Calculated properties

| crystal | space group | case | method | on-site IFC of Sr (softest axis) [eV/Å²] | on-site IFC of Sr (intermediate axis) [eV/Å²] | on-site force constant of Sr along the stiffest direction [eV/Å²] |
|---|---|---|---|---|---|---|
| indium gallium zinc oxide (ZnInGaO4) | R3m | Sr_{Ga} defect, ordered model, charge -1 | r²SCAN | 14.9 | 15.2 | 15.2 |